Calculated properties

Compound	System	Theory	Remark	Result
amorphous In-Ga-Zn-O (In:Ga:Zn = 2:1:1)	In atom (bonded to 6 O; 3.76 Å from the defect) at an O vacancy (charge +2; the missing O was bonded to 1 In, 1 Ga and 1 Zn; nearest metals Ga at 2.1 Å, Zn at 2.1 Å, In at 2.3 Å, In at 3.7 Å and In at 3.8 Å)	LAK on r2SCAN geometries	such values missed their lab check, which had only other elements; a learned potential made the glass; the sign means little, as η is near 1	¹¹⁵In NQCC (C_Q) 86 MHz
a-InZnO (In:Zn = 1:2)	In atom (bonded to 5 O at 2.09 to 2.24 Å), defect-free, melt-quenched sample 1	r2SCAN	such values missed their lab check, which had only other elements; a learned potential made the glass	¹¹⁵In NQCC (C_Q) 218 MHz; electric field gradient asymmetry parameter 0.61
a-InGaZnO4 (cooling rate 270 K/ps)	In atom (bonded to 5 O and 1 H; to 6 O without the defect; 1.88 Å from the defect) at an O vacancy holding two H (charge 0; as two H on metals; the missing O was bonded to 1 In, 1 Ga and 2 Zn; nearest metals Ga at 1.8 Å, Zn at 2.0 Å, In at 2.2 Å, Zn at 2.3 Å and In at 3.6 Å)	HSE06 on r2SCAN geometries	such values missed their lab check, which had only other elements; a learned potential made the glass	¹¹⁵In NQCC (C_Q) -90 MHz
amorphous In-Ga-Zn-O (In:Ga:Zn = 4:2:3)	In atom (bonded to 5 O; 3.21 Å from the defect) at an O vacancy holding one H (charge +1; as H on metal; the missing O was bonded to 1 In, 1 Ga and 1 Zn; nearest metals Ga at 2.0 Å, Zn at 2.0 Å, In at 2.2 Å, In at 3.2 Å and In at 3.3 Å)	HSE06 on r2SCAN geometries	such values missed their lab check, which had only other elements; a learned potential made the glass; includes a lasting rearrangement of the glass	¹¹⁵In NQCC (C_Q) -161 MHz
a-InZnO (In:Zn = 1:1)	In atom (bonded to 5 O; 3.25 Å from the defect) at interstitial H (charge -1; as a hydroxyl; nearest metals Zn at 2.4 Å, Zn at 2.6 Å, Zn at 2.7 Å, Zn at 2.7 Å and Zn at 2.9 Å)	LAK on r2SCAN geometries	such values missed their lab check, which had only other elements; a learned potential made the glass; it may ionize in a larger cell; metals trap two of the electrons, and in HSE06 such forms are almost never as stable as charge +1; includes a lasting rearrangement of the glass	¹¹⁵In NQCC (C_Q) -195 MHz
a-InGaO (In:Ga = 3:1)	In atom (neighbours O at 2.04, 2.13, 2.13, 2.16 and 2.20 Å; nearest metal Ga at 3.20 Å; 3.71 Å from the defect) at interstitial H (charge +1; as a hydroxyl; nearest metals In at 2.6 Å, In at 2.7 Å, In at 2.8 Å, Ga at 2.9 Å and In at 3.5 Å)	LAK on r2SCAN geometries	such values missed their lab check, which had only other elements; a learned potential made the glass	¹¹⁵In NQCC (C_Q) 54 MHz; electric field gradient asymmetry parameter 0.69
amorphous In-Ga-Zn-O (In:Ga:Zn = 1:1:2)	In atom (bonded to 5 O at 2.09 to 2.16 Å), defect-free, melt-quenched sample 4	r2SCAN	such values missed their lab check, which had only other elements; a learned potential made the glass	¹¹⁵In NQCC (C_Q) 296 MHz; electric field gradient asymmetry parameter 0.21
amorphous In-Ga-Zn-O (In:Ga:Zn = 3:1:1)	In atom (bonded to 5 O; 3.62 Å from the defect) at an O vacancy (charge 0; the missing O was bonded to 3 In; nearest metals In at 1.7 Å, In at 2.0 Å, In at 2.6 Å, Zn at 3.3 Å and In at 3.6 Å)	HSE06 on r2SCAN geometries	such values missed their lab check, which had only other elements; a learned potential made the glass	¹¹⁵In NQCC (C_Q) -285 MHz